Calculated properties

Compound & Space group & System & Theory & Remark & Result \\
\hline
interstitial H in amorphous InGaZnO4 of low density (4.75 g/cm³) & - & 30 sampled sites that can trap electrons, Fermi level at the conduction band minimum & HSE06 (relaxed in HSE06) & a learned potential made the glass & percentage of sites whose stable charge state is +1 90 %; percentage of sites whose stable charge state is -1 10 % \\
Hf(MeCp)2Me(OMe) adsorbed on Si0.5Ge0.5(100)-(2×1), with one H on each dimer atom & - & coverage 0.41 per nm², intact & r2SCAN+rVV10 & one random arrangement of the alloy & net QTAIM charge of the adsorbate -0.02 e; ΔE$_{vac}$ on adsorption -0.30 eV \\
one O atom on ML h-BN (freestanding, no defects) & - & - & rev-vdW-DF2 on r2SCAN+rVV10 geometries & r2SCAN+rVV10 missed the one such barrier measured; bonds of the sheet break open; the atom probably desorbs more easily than it passes; partly strain, at r2SCAN+rVV10's lattice constant & penetration barrier through the sheet from the landing site 3.57 eV \\
gaseous PtBr(CO)2 & - & name: bromodicarbonylplatinum & PBE0-D3(BJ)//ωB97X-D3(BJ) & not checked against measurements & vertical ionization potential 8.62 eV; adiabatic ionisation potential (AIP) 8.37 eV; vertical electron affinity 2.31 eV; EA_adiab 3.14 eV; anion VDE 3.77 eV \\
β-Si$_{3}$N$_{4}$ & P6$_{3}$/m, hexagonal & Ag atom occupying a Si lattice site, in its lowest form at each charge & HSE06 & the supercell may bias an open shell's anisotropy; not checked against measurements & formation enthalpy change ΔH$_{f}$ of the defect (q = -1, E$_{F}$ = E$_{VBM}$) at -1.5% hydrostatic volumetric strain 304 meV; formation enthalpy change ΔH$_{f}$ of the defect (q = -1, E$_{F}$ = E$_{VBM}$) at +1.5% hydrostatic volumetric strain -303 meV; change in defect formation energy at -2% biaxial strain in the (001) plane for charge state -1, with the Fermi level at the VBM 392 meV; change in defect formation energy at +2% biaxial strain in the (001) plane for charge state -1, with the Fermi level at the VBM -500 meV; change in defect formation energy at -1% strain under uniaxial stress along [100] for charge state -1, most favorable orientation, Fermi level at the VBM 2 meV; change in defect formation energy at +1% strain under uniaxial stress along [100] for charge state -1, most favorable orientation, Fermi level at the VBM -102 meV \\
TaN & P$\bar{6}$m2, hexagonal & WC-type structure, in shear on (10-10) along [-12-10], other stresses relaxed & r2SCAN & - & length of the most stretched Ta–N bond at 0% shear strain 2.226 Å; length of the most stretched Ta–N bond at 1.4% shear strain 2.233 Å; length of the most stretched Ta–N bond at 3.5% shear strain 2.243 Å; length of the most stretched Ta–N bond at 7% shear strain 2.261 Å; length of the most stretched Ta–N bond at 10.5% shear strain 2.278 Å; length of the most stretched Ta–N bond at 14% shear strain 2.295 Å \\
an extra Zr atom in amorphous Ta36Si14N50 & - & relaxed from the largest voids, mean over sites & PBEsol on r2SCAN geometries & the same calculation in r2SCAN missed its lab check; a learned potential made the glass; the glass settled further at some sites; single hops understate the barrier to diffusion & minimum single-hop barrier 1.86 eV; solution energy at the saddle point of the lowest-barrier hop, relative to bulk Zr -0.31 eV \\
amorphous InGaZnO_x (In/Ga/Zn molar ratio 4/2/3) & - & Zn atom (bonded to 4 O at 1.89 to 2.06 Å), defect-free, quenched sample 1 & r2SCAN with semicore states & such values missed their lab check; a learned potential made the glass & electric quadrupole interaction constant C_Q(⁶⁷Zn) 25.0 MHz \\
interstitial N atom beneath the Ta(110) surface & - & 1.6 N atoms/nm², most stable site 2.15 to 4.3 Å deep & rev-vdW-DF2 & - & largest host-lattice atomic displacement u$_{max}$ 0.47 Å; strain energy in the host matrix 0.99 eV \\
amorphous InGaZnO_x (In/Ga/Zn molar ratio 2/2/1) & - & O atom (bonded to 2 In and 1 Ga; 3.73 Å from the defect) at interstitial H (charge +1; as a hydroxyl; nearest metals Ga at 2.4 Å, In at 2.6 Å, In at 2.7 Å, In at 3.0 Å and Ga at 3.3 Å) & r2SCAN & such values missed their lab check; a learned potential made the glass; includes a lasting rearrangement of the glass & ¹⁷O NMR quadrupolar coupling parameter C_Q 4.59 MHz; EFG asymmetry parameter η 0.37 \\
the reaction HCOOH* → HCO* + OH* on Mo(110) precovered with 8.9 Cl per nm² & - & 1.12 nm² cell & r2SCAN+rVV10//rev-vdW-DF2 & not checked against measurements; the layer rearranges into a higher form than its reference, and a lower one may exist & Δ$_{r}$E for separately adsorbed species -1.07 eV \\
RuH$_{2}$* + H* → RuH* + H$_{2}$* step on the (0001) surface of Ru & - & - & harmonic transition-state theory on optB88-vdW//rev-vdW-DF2 & the same calculation in rev-vdW-DF2 missed its lab check on barriers & log10 of the forward rate constant in s⁻¹ at 200 °C, per site at unit coverages 3.9; log10 of the forward rate constant in s⁻¹ at 300 °C, per site at unit coverages 5.9; log10 of the forward rate constant in s⁻¹ at 400 °C, per site at unit coverages 7.2; log10 of the reverse rate coefficient in s⁻¹ per surface site at 300 °C, for unit coverages of the reacting species 10.3 \\
S on Mo's site in free-standing monolayer MoSSe (Janus 2H) & - & - & r2SCAN+rVV10 & an unsure charge correction; such values missed their lab check & transition level ε(1-/2-) measured from the VBM 2.30 eV; transition level ε(1-/2-) measured down from the CBM -0.64 eV; vacuum-referenced (-1/-2) charge transition level -3.58 eV \\
fluorine at a Σ5 coincidence-site-lattice symmetric tilt boundary in fcc Cu, (310) plane and [001] tilt axis & - & substituting for Cu, 2.47 solute atoms per nm² & PBEsol + Landauer transport & the same calculation in r2SCAN missed its lab check on pure metals' clean boundaries & solute contribution to the specific grain boundary resistance 0.225 fΩ m²; resistance-area product 0.377 fΩ m²; average electron reflection coefficient 30.2 %; Landauer conductance per unit area 0.8006 ×10¹⁵ S/m² \\
IrGe4 & P3121 & r2SCAN structure & LAK + Boltzmann transport with a constant relaxation time & the same calculation in r2SCAN missed its lab check on Hall coefficients for a constant mean free path; so anisotropic that a polycrystal's value can lie far from the mean & normal Hall coefficient at 295 K (low field along a, negative for n-type conduction) 11.5 ×10⁻¹⁰ m³/C; low-field ordinary Hall coeff. (295 K, B ∥ c, n-type negative) 21.8 ×10⁻¹⁰ m³/C; directional mean of the ordinary Hall coefficient for ω$_{cτ}$ ≪ 1 at 295 K (R$_{H}$ < 0 for electrons) 15.0 ×10⁻¹⁰ m³/C \\
amorphous oxide of In and Ga in the atomic ratio 1:1 & - & In atom (bonded to 5 O; 3.89 Å from the defect) at an O vacancy holding one H (charge +1; as H on metal; the missing O was bonded to 3 In; nearest metals In at 2.0 Å, In at 2.2 Å, In at 2.5 Å, Ga at 3.4 Å and In at 3.4 Å) & r2SCAN & not checked against measurements; a learned potential made the glass; without the cell's charged background, about 0.2 eV higher per unit of positive charge; with the core hole its sign may differ & initial-state In 1s core-level binding energy shift relative to the In average in the defect-free film -0.06 eV; initial-state In 1s core-level binding energy shift relative to the same atom in the defect-free structure 0.24 eV \\